## Cl diffusion in bulk fcc Au
DFT (r2SCAN) results
remark: this method missed its lab check
activation energy of diffusion, Ea, with any defect formation energy included: 0.74 eV

## Cu hopping along the coincidence-site interface of Rh(111) with Si-terminated cubic 3C-SiC(111), 4:3 surface unit cells, twist angle 30°, in-plane strain in SiC of 0.7% and 0.7%
RPBE results
remark: the same calculation in r2SCAN missed its lab check; an idealized interface
activation enthalpy of diffusion in the [1̄01] direction, including any defect formation enthalpy: 2.81 eV
activation enthalpy of diffusion in the [12̄1] direction, including any defect formation enthalpy: 2.81 eV

## Al diffusion along the coincidence interface of Mo(110) with Ta-terminated WC-type TaN(0001), 15:14 surface unit cells, twist angle 0.4°, in-plane strain in TaN of 1.4% and -0.7%
DFT (r2SCAN) results
remark: this method missed its lab check; an idealized interface
activation enthalpy of diffusion in the [1̄11] direction, including any defect formation enthalpy: 4.72 eV
activation enthalpy of diffusion in the [11̄2] direction, including any defect formation enthalpy: 4.38 eV
activation energy difference relative to bulk diffusion, along the easiest direction: -0.07 eV
activation energy in the easiest direction minus the bulk value, plus the segregation energy: -0.25 eV

## Cu GB diffusion in fcc Ir (along the Σ7 (321)[1̄11] symmetric tilt GB)
RPBE results
remark: the same calculation in r2SCAN missed its lab check
activation enthalpy of diffusion in the [1̄11] direction, including any defect formation enthalpy: 2.41 eV
activation enthalpy of diffusion in the [14̄5] direction, including any defect formation enthalpy: 2.47 eV
activation energy difference relative to bulk diffusion, along the easiest direction: -1.40 eV
activation energy in the easiest direction minus the bulk value, plus the segregation energy: -1.55 eV

## W diffusion along the coincidence interface of Mo(001) with TiN(001), 8:9 surface unit cells, twist angle 45°, in-plane strain in TiN of -0.7% and -0.7%
RPBE results
remark: the same calculation in r2SCAN missed its lab check; an idealized interface
activation enthalpy of diffusion in the [010] direction, including any defect formation enthalpy: 2.24 eV
activation enthalpy of diffusion in the [1̄00] direction, including any defect formation enthalpy: 2.24 eV
activation energy difference relative to bulk diffusion, along the easiest direction: -1.98 eV
activation energy in the easiest direction minus the bulk value, plus the segregation energy: -1.83 eV

## Ca diffusion in fcc Rh (bulk)
DFT (r2SCAN) results
remark: this method missed its lab check
activation energy of diffusion, Ea, with any defect formation energy included: 3.16 eV

## Hf migration along the Ti-terminated Cu(111)/TiN(111) coincidence interface, 4:3 surface unit cells, twist angle 30°, in-plane strain in TiN of -2.4% and -2.4%
RPBE results
remark: the same calculation in r2SCAN missed its lab check; an idealized interface
activation enthalpy of diffusion in the [1̄01] direction, including any defect formation enthalpy: 1.11 eV
activation enthalpy of diffusion in the [12̄1] direction, including any defect formation enthalpy: 1.11 eV

## C GB diffusion in fcc Cu (along the Σ7 (321)[1̄11] symmetric tilt GB)
DFT (r2SCAN) results
remark: this method missed its lab check
activation enthalpy of diffusion in the [1̄11] direction, including any defect formation enthalpy: 0.80 eV
activation enthalpy of diffusion in the [14̄5] direction, including any defect formation enthalpy: 0.80 eV
activation energy difference relative to bulk diffusion, along the easiest direction: -0.36 eV
activation energy in the easiest direction minus the bulk value, plus the segregation energy: -1.07 eV

## C diffusion along the coincidence interface of Ir(111) with two sheets of graphene, commensurate 13:16 surface cells, θ = 13.9°, ε(graphene) = -0.5%, -0.5%
r2SCAN+rVV10 results
remark: the same calculation in r2SCAN missed its lab check; an idealized interface
activation enthalpy of diffusion in the [1̄01] direction, including any defect formation enthalpy: 0.93 eV
activation enthalpy of diffusion in the [12̄1] direction, including any defect formation enthalpy: 0.93 eV
activation energy difference relative to bulk diffusion, along the easiest direction: -0.68 eV
activation energy in the easiest direction minus the bulk value, plus the segregation energy: -2.93 eV

## Pd migration in bulk Ru
DFT (r2SCAN) results
remark: this method missed its lab check
activation energy of diffusion, Ea, with any defect formation energy included: 4.98 eV

## Pt migration along the Ti-terminated Rh(111)/TiN(111) coincidence interface, 16:13 surface unit cells, twist angle 13.9°, in-plane strain in TiN of -0.4% and -0.4%
RPBE results
remark: the same calculation in r2SCAN missed its lab check; an idealized interface; metastable, as the host can rebuild around the defect
activation enthalpy of diffusion in the [1̄01] direction, including any defect formation enthalpy: 3.04 eV
activation enthalpy of diffusion in the [12̄1] direction, including any defect formation enthalpy: 3.04 eV
activation energy difference relative to bulk diffusion, along the easiest direction: -0.32 eV
activation energy in the easiest direction minus the bulk value, plus the segregation energy: -0.63 eV

## F diffusion along the Σ11 (332)[1-10] symmetric tilt grain boundary in bcc Mo
RPBE results
remark: the same calculation in r2SCAN missed its lab check
activation enthalpy of diffusion in the [11̄0] direction, including any defect formation enthalpy: 1.89 eV
activation enthalpy of diffusion in the [113̄] direction, including any defect formation enthalpy: 0.90 eV
activation energy difference relative to bulk diffusion, along the easiest direction: 0.18 eV
activation energy in the easiest direction minus the bulk value, plus the segregation energy: -1.91 eV

## Ge self-diffusion along the Σ9 (221)[1-10] symmetric tilt grain boundary in diamond-cubic Ge, charge 0
hybrid DFT (HSE06) results
remark: not checked against measurements
activation enthalpy of diffusion in the [11̄0] direction, including any defect formation enthalpy: 3.31 eV
activation enthalpy of diffusion in the [114̄] direction, including any defect formation enthalpy: 3.78 eV
activation energy difference relative to bulk diffusion, along the easiest direction: -0.35 eV

## Ge hopping along the coincidence-site interface of Cu(111) with Si-terminated cubic 3C-SiC(111), 13:9 surface unit cells, twist angle 13.9°, in-plane strain in SiC of -1.4% and -1.4%
DFT-PBEsol results
remark: the same calculation in r2SCAN missed its lab check; an idealized interface
activation enthalpy of diffusion in the [1̄01] direction, including any defect formation enthalpy: 1.94 eV
activation enthalpy of diffusion in the [12̄1] direction, including any defect formation enthalpy: 1.94 eV
activation energy difference relative to bulk diffusion, along the easiest direction: 0.06 eV
activation energy in the easiest direction minus the bulk value, plus the segregation energy: -0.27 eV

## B diffusion along the Σ9 (221)[11̄0] STGB in bcc W
DFT (r2SCAN) results
remark: this method missed its lab check
activation enthalpy of diffusion in the [11̄0] direction, including any defect formation enthalpy: 1.29 eV
activation enthalpy of diffusion in the [114̄] direction, including any defect formation enthalpy: 2.48 eV
activation energy difference relative to bulk diffusion, along the easiest direction: -0.41 eV
activation energy in the easiest direction minus the bulk value, plus the segregation energy: -3.88 eV

## Zr diffusion along the coincidence interface of Cu(111) with Ta-terminated WC-type TaN(0001), 4:3 surface unit cells, twist angle 30°, in-plane strain in TaN of -0.6% and -0.6%
DFT (r2SCAN) results
remark: this method missed its lab check; an idealized interface
activation enthalpy of diffusion in the [1̄01] direction, including any defect formation enthalpy: 0.87 eV
activation enthalpy of diffusion in the [12̄1] direction, including any defect formation enthalpy: 0.87 eV
activation energy difference relative to bulk diffusion, along the easiest direction: -0.69 eV
activation energy in the easiest direction minus the bulk value, plus the segregation energy: -0.95 eV

## Al diffusion along the coincidence interface of Cu(111) with two sheets of 2H-MoS2, 19:12 surface unit cells, twist angle 6.6°, in-plane strain in MoS₂ of -0.2% and -0.2%
r2SCAN+rVV10 results
remark: the same calculation in r2SCAN missed its lab check; an idealized interface
activation enthalpy of diffusion in the [1̄01] direction, including any defect formation enthalpy: 1.65 eV
activation enthalpy of diffusion in the [12̄1] direction, including any defect formation enthalpy: 1.65 eV
activation energy difference relative to bulk diffusion, along the easiest direction: -0.36 eV
activation energy in the easiest direction minus the bulk value, plus the segregation energy: -0.30 eV

## Cu diffusion along the Σ13 (510)[001] symmetric tilt grain boundary in fcc Al
DFT (r2SCAN) results
remark: this method missed its lab check; may depend on the cell's width
activation enthalpy of diffusion in the [15̄0] direction, including any defect formation enthalpy: 1.69 eV
activation energy difference relative to bulk diffusion, along the easiest direction: -0.90 eV
activation energy in the easiest direction minus the bulk value, plus the segregation energy: -1.50 eV

## diffusion of N along the Σ3 (111) symmetric tilt grain boundary with a [11̄0] tilt axis in bcc Ta
DFT-PBEsol results
remark: the same calculation in r2SCAN missed its lab check
activation enthalpy of diffusion in the [11̄0] direction, including any defect formation enthalpy: 2.46 eV
activation enthalpy of diffusion in the [112̄] direction, including any defect formation enthalpy: 2.46 eV
activation energy difference relative to bulk diffusion, along the easiest direction: 0.91 eV
activation energy in the easiest direction minus the bulk value, plus the segregation energy: 0.22 eV

## Co diffusion along the coherent interface of Cu(111) with two sheets of h-BN, matched at 1:1 surface cells, rotated by 0°, BN strained by 0.7% and 0.7%
RPBE+D4 results
remark: the same calculation in r2SCAN missed its lab check; an idealized interface; its electronic state is unsure; its dispersion energy is unsure
activation enthalpy of diffusion in the [1̄01] direction, including any defect formation enthalpy: 1.68 eV
activation enthalpy of diffusion in the [12̄1] direction, including any defect formation enthalpy: 1.68 eV
activation energy difference relative to bulk diffusion, along the easiest direction: -1.05 eV
activation energy in the easiest direction minus the bulk value, plus the segregation energy: -1.06 eV

## interphase-boundary diffusion of S along coincidence-matched Ir(111)/Al-terminated α-Al₂O₃(0001), 3:1 surface unit cells, twist angle 30°, in-plane strain in Al₂O₃ of -1.1% and -1.1%
DFT (r2SCAN) results
remark: this method missed its lab check; an idealized interface; the cell's two interfaces act on each other across the thin layer
activation enthalpy of diffusion in the [1̄01] direction, including any defect formation enthalpy: 2.14 eV
activation enthalpy of diffusion in the [12̄1] direction, including any defect formation enthalpy: 2.14 eV
activation energy difference relative to bulk diffusion, along the easiest direction: -0.57 eV
activation energy in the easiest direction minus the bulk value, plus the segregation energy: -2.04 eV

## Ru diffusion along the coincidence interface of Rh(111) with Al-terminated α-Al2O3(0001), matched at 3:1 surface cells, rotated by 30°, Al2O3 strained by -2.2% and -2.2%
DFT-PBEsol results
remark: the same calculation in r2SCAN missed its lab check; an idealized interface; not relaxed in its magnetic state; the cell's two interfaces act on each other across the thin layer
activation enthalpy of diffusion in the [1̄01] direction, including any defect formation enthalpy: 3.37 eV
activation enthalpy of diffusion in the [12̄1] direction, including any defect formation enthalpy: 3.37 eV
activation energy difference relative to bulk diffusion, along the easiest direction: -1.07 eV
activation energy in the easiest direction minus the bulk value, plus the segregation energy: -1.17 eV

## Si diffusion along the coincidence interface of Rh(111) with N-terminated WC-type TaN(0001), 16:13 surface unit cells, twist angle 13.9°, in-plane strain in TaN of 1.5% and 1.5%
DFT-PBEsol results
remark: the same calculation in r2SCAN missed its lab check; an idealized interface
activation enthalpy of diffusion in the [1̄01] direction, including any defect formation enthalpy: 2.10 eV
activation enthalpy of diffusion in the [12̄1] direction, including any defect formation enthalpy: 2.10 eV
activation energy difference relative to bulk diffusion, along the easiest direction: -1.14 eV
activation energy in the easiest direction minus the bulk value, plus the segregation energy: -1.53 eV

## O diffusion along the coincidence interface of Cu(111) with Ta-terminated trigonal Ta2N(0001), matched at 13:9 surface cells, rotated by 13.9°, Ta2N strained by -1.2% and -1.2%
DFT-PBEsol results
remark: the same calculation in r2SCAN missed its lab check; an idealized interface
activation enthalpy of diffusion in the [1̄01] direction, including any defect formation enthalpy: 1.38 eV
activation enthalpy of diffusion in the [12̄1] direction, including any defect formation enthalpy: 1.38 eV
activation energy difference relative to bulk diffusion, along the easiest direction: 0.81 eV
activation energy in the easiest direction minus the bulk value, plus the segregation energy: -1.70 eV